First-principles data

When CoBiS3 (C2/m, No. 12) is calculated with r2SCAN+rVV10, the volume per atom is 22 Å^3/atom.